[SOGGA11] Sr4PbTe5 (I4/m): ΔHf = -1.53 eV per atom